Computed values

layered LiNbO₂, Sb_Nb, 1 in 8 by MACE-MPA-0 (machine-learned potential) → substitutional energy 4.89 eV
tetragonal Zr₄Sn₄Fe₂CoNi (space group P4) by PET-OMat-S (machine-learned potential) → Hill-averaged shear modulus GH 60.91 GPa, E_Hill 154.6 GPa, maximum phonon frequency at Γ (simulation cell) 274.2 1/cm, enthalpy of mixing ΔH_mix from the P4212 end members Zr₂Sn₂FeCo and Zr₂Sn₂FeNi -0.287 meV atom⁻¹, ν (Hill average) 0.269, longitudinal sound speed in the polycrystalline material 4.862 km s⁻¹
Cs2Sr2AsBi (space group P4mm), Ge substituting for Bi, 1 in 4 by r²SCAN+D3(BJ) → total magnetic moment per cell 1 μ_B, largest single-site spin moment (m_max) 0.482 μ_B
palladosilicide (Pd₂Si) by HISS → near-Fermi-level density of states (DOS, window half-width ≈ 0.4 eV) 0.157 states/eV per atom
trigonal RbAg₃Te₂ (space group P3̄m1) by DFT-r2SCAN → unit cell dimension a 5.915 Å, lattice constant c 7.245 Å
spinel ZnGa₂O₄ by rSCAN → calculated maximum gap around the Fermi energy 3.167 eV, calculated HOMO-LUMO gap 3.167 eV
trigonal ZrTi₂N₃ (space group P3̄m1), P_N (site 2 of 4), 1 in 24 by DFT-HSE06 → near-Fermi-level density of states (DOS, window half-width ≈ 0.4 eV) 0.296 states/eV per atom
ordered PtS₀.₅Se₁.₅, freestanding sheet by DFT-r2SCAN (remark: doubtful) → ionisation energy 6.19 eV
tetragonal ordered Mg₂.₅Zn₀.₅Cu₂ (space group P4/mmm), (110) facet, 8.8 Å film by DFT-PBEsol (remark: doubtful: the differences between the cells may be largely numerical noise or rounding) → E_vac − EF 3.88 eV
orthorhombic CuAgSb₂S₄ (space group Pmn2₁) by DFT-r2SCAN → volume per atom 22.4 A^3/atom
monoclinic InAl₅As₆ (space group C2), Asᵢ⁰, 48-atom cell by DFT-HSE06 → maximum host-atom displacement Δr_max 1.261 Å
trigonal Li₂SiF₆ (space group P321) by r²SCAN0 → calculated energy gap 12.25 eV